First-principles data

Compound  Symmetry  Functional  Result
Ga5Ir6Sc  Cmmm  r²SCAN  N(EF) including spin-orbit coupling 0.28 per eV per atom
IrFeAs6  C2/m  r²SCAN  N(EF) including spin-orbit coupling 0.03 per eV per atom
HfVSi  I4/mmm  r²SCAN  N(EF) including spin-orbit coupling 0.41 per eV per atom; cohesive energy with SOC 5.87 eV per atom
Al8AuY2  P4/mmm  r²SCAN  N(EF) including spin-orbit coupling 0.35 per eV per atom
TaZr14Hf  Amm2  r²SCAN  N(EF) including spin-orbit coupling 1.10 per eV per atom; cohesive energy with SOC 5.65 eV per atom
Al6Ir5Co  Cmmm  r²SCAN  N(EF) including spin-orbit coupling 0.18 per eV per atom; cohesive energy with SOC 5.79 eV per atom
In4Pt15Mn  P4/mmm  r²SCAN  N(EF) including spin-orbit coupling 0.77 per eV per atom
Ag5Pb2O6  P-31m  r²SCAN  N(EF) including spin-orbit coupling 0.10 per eV per atom
MoMnIr6  P4/mmm  r²SCAN  N(EF) including spin-orbit coupling 0.63 per eV per atom
PtLa2Te  P6_3/mmc  r²SCAN+rVV10  N(EF) including spin-orbit coupling 0.29 per eV per atom
Pa3TlRb2Se8  Cm  r²SCAN+rVV10  N(EF) including spin-orbit coupling 0.37 per eV per atom
AgTeSe  R3m  r²SCAN+rVV10  N(EF) including spin-orbit coupling 0.45 per eV per atom